{"compound": "the reaction CNH2* → NH2* + C* on Al/Cu-terminated θ-CuAl2(101)", "method": "harmonic transition-state theory on optB88-vdW//rev-vdW-DF2", "remark": "the same calculation in rev-vdW-DF2 missed its lab check on barriers", "log10(kf/s⁻¹) at 200 °C": 7.0, "log10(kf/s⁻¹) at 300 °C": 8.2, "log10(kf/s⁻¹) at 400 °C": 9.1}